DFT results

compound; symmetry; method; atomic volume [Å3/atom]
Cs11La13N2Se3S20; P1; r2SCAN meta-GGA; 31.7
CuAlGe2P4; Pc; r2SCAN meta-GGA; 19.4
SbP2; P2/m; r2SCAN+rVV10; 24.1
Sr4Zn2Ge (strontium zinc germanide); Pnma; r2SCAN meta-GGA; 32.2